DFT results

Formula & Case & Functional & Remark & Thermochemical onset at 0 K [eV] \\
\hline
Cl-loss channel forming VOCl$_2$⁻ in DEA to gaseous VOCl$_3$ & - & CCSD(T)//ωB97X-D3(BJ) & not checked against measurements; some of this molecule's thresholds have a large triples correction & 0.76 \\
the gas-phase ion-pair formation e⁻ + B(NH2)2 → B(NH2)⁺ + NH2⁻ + e⁻ & - & B2GP-PLYP-D3(BJ)//ωB97X-D3(BJ) & not checked against measurements & 12.17 \\
gas-phase ion-pair formation e⁻ + Me2S → CH3SCH2⁺ + H⁻ + e⁻ & parent molecule: dimethyl sulfide & PBE0-D3(BJ)//ωB97X-D3(BJ) & not checked against measurements & 10.31 \\
gas-phase dissociative ionization e⁻ + CH2=CHCN → C2H3 + CN⁺ + 2 e⁻ & parent molecule: acrylonitrile & PBE0-D3(BJ)//ωB97X-D3(BJ) & - & 19.70 \\
dissociative ionization of gaseous SiF$_2$ClI into SiF$_2$I + Cl⁺ + 2 e⁻ by electron impact & - & CCSD(T)//ωB97X-D3(BJ) & not checked against measurements & 17.69 \\
the gas-phase dissociative electron attachment e⁻ + Nb(NtBu)Cl2 → NbCl2⁻ + NtBu & - & r²SCAN-D4//ωB97X-D3(BJ) & not checked against measurements; a ground state's spin is unsure & 4.36 \\
gas-phase dissociative electron attachment e⁻ + SiMe3(NCO) → SiMe2(NCO)⁻ + CH3 & - & r²SCAN-D4//ωB97X-D3(BJ) & not checked against measurements & 2.34 \\
gas-phase dissociative electron attachment e⁻ + ZnH(OEt) → Zn(OEt) + H⁻ & - & B2GP-PLYP-D3(BJ)//ωB97X-D3(BJ) & not checked against measurements & 2.85 \\
the gas-phase dissociative ionization e⁻ + furan → C4H3O (SMILES [c]1ccoc1) + H⁺ + 2 e⁻ & - & ωB97M-V//ωB97X-D3(BJ) & - & 18.62 \\
the gas-phase dissociative electron attachment e⁻ + Cr(PF3)3 → Cr(PF3)2 + PF3⁻ & - & r²SCAN-D4//ωB97X-D3(BJ) & not checked against measurements; a ground state's spin is unsure & 1.49 \\
dissociative ionization of gaseous TaCl$_4$ into TaCl$_3$ + Cl⁺ + 2 e⁻ by electron impact & - & ωB97M-V//ωB97X-D3(BJ) & not checked against measurements; a ground state's spin is unsure; spin-contaminated & 17.26 \\
the gas-phase dissociative ionization e⁻ + Mo(NtBu)H2 → Mo(NtBu)H⁺ + H + 2 e⁻ & - & ωB97M-V//ωB97X-D3(BJ) & not checked against measurements & 9.35 \\
the gas-phase dissociative electron attachment e⁻ + Mo(O)H → MoO⁻ + H & - & CCSD(T)//ωB97X-D3(BJ) & not checked against measurements; some of this molecule's thresholds have a large triples correction; a ground state's spin is unsure & 1.73 \\
ionizing electron–MgBr(OH) collision in the gas phase that yields the MgBr cation, a neutral OH fragment and 2 free electrons & - & PBE0-D3(BJ)//ωB97X-D3(BJ) & not checked against measurements & 12.07 \\
electron-impact fragmentation of CF$_3$CH$_2$CF$_3$ gas into a rearranged CF$_3$CHCF$_3$⁺ cation and the atomic anion H⁻ & parent molecule: 1,1,1,3,3,3-hexafluoropropane & r²SCAN-D4//ωB97X-D3(BJ) & not checked against measurements & 12.95 \\
the gas-phase dissociative ionization e⁻ + Ir(Me-amd)(cod) → Ir(Me-amd)⁺ + cod + 2 e⁻ & Me-amd: N,N'-dimethylacetamidinato, cod: 1,5-cyclooctadiene & B2GP-PLYP-D3(BJ)//ωB97X-D3(BJ) & not checked against measurements & 11.38 \\
gas-phase dissociative ionization e⁻ + SiH3(hfac) → SiH3⁺ + hfac + 2 e⁻ & hfac: hexafluoroacetylacetonato & ωB97M-V//ωB97X-D3(BJ) & not checked against measurements & 12.15 \\
dissociative ionization of gaseous SnH$_2$(OH) into SnH(OH) + H⁺ + 2 e⁻ by electron impact & - & PBE0-D3(BJ)//ωB97X-D3(BJ) & not checked against measurements & 15.14 \\
capture of a free electron by vapor-phase Rh(SiH$_3$)(CO)$_3$ with dissociation to Rh(SiH$_3$)(CO)$_2$⁻ + CO & - & PBE0-D3(BJ)//ωB97X-D3(BJ) & not checked against measurements & -0.22 \\
F⁻ formation from gaseous ReO$_2$F by electron-induced ion-pair dissociation, leaving ReO$_2$⁺ & - & CCSD(T)//ωB97X-D3(BJ) & not checked against measurements; some of this molecule's thresholds have a large triples correction; a ground state's spin is unsure & 11.87 \\
the gas-phase dissociative ionization e⁻ + AlH(NMe2) → Al(NMe2)⁺ + H + 2 e⁻ & - & B2GP-PLYP-D3(BJ)//ωB97X-D3(BJ) & not checked against measurements & 9.53 \\
gas-phase dissociative electron attachment e⁻ + Zn(OEt)2 → Zn(OEt) + OEt⁻ & - & ωB97M-V//ωB97X-D3(BJ) & not checked against measurements & 1.97 \\
capture of a free electron by vapor-phase ZrCl$_2$(NH$_2$)$_2$ with dissociation to ZrCl$_2$(NH$_2$)⁻ + NH$_2$ & - & PBE0-D3(BJ)//ωB97X-D3(BJ) & not checked against measurements & 3.38 \\
the gas-phase ion-pair formation e⁻ + Si(iPr)Cl3 → SiCl3⁻ + iPr⁺ + e⁻ & - & CCSD(T)//ωB97X-D3(BJ) & not checked against measurements & 8.30 \\
the gas-phase dissociative ionization e⁻ + Au(PMe3) → Au + PMe3⁺ + 2 e⁻ & - & r²SCAN-D4//ωB97X-D3(BJ) & not checked against measurements & 9.25 \\
dissociative ionization of gaseous Mo(O)H$_2$ into MoH$_2$ + O⁺ + 2 e⁻ by electron impact & - & CCSD(T)//ωB97X-D3(BJ) & not checked against measurements; some of this molecule's thresholds have a large triples correction & 20.07 \\
gas-phase dissociative electron attachment e⁻ + Y(SMe)3 → Y(SMe)2⁻ (rearranged) + SMe & - & ωB97M-V//ωB97X-D3(BJ) & not checked against measurements & 2.78 \\
gas-phase DI channel e⁻ + SeHI → 2e⁻ + SeH⁺ + I & - & CCSD(T)//ωB97X-D3(BJ) & not checked against measurements & 11.41 \\
gas-phase dissociative ionization e⁻ + CuCp(OH2) → Cu(OH2)⁺ + Cp + 2 e⁻ & - & B2GP-PLYP-D3(BJ)//ωB97X-D3(BJ) & not checked against measurements & 9.28 \\
the gas-phase ion-pair formation e⁻ + GaH3(AsH3) → GaH2(AsH3)⁺ + H⁻ + e⁻ & - & CCSD(T)//ωB97X-D3(BJ) & not checked against measurements & 8.69 \\
the gas-phase dissociative electron attachment e⁻ + SOI2 → SOI + I⁻ & - & ωB97M-V//ωB97X-D3(BJ) & not checked against measurements & -2.03 \\
the gas-phase dissociative electron attachment e⁻ + SiHF3 → SiF3⁻ + H & - & CCSD(T)//ωB97X-D3(BJ) & not checked against measurements & 1.91 \\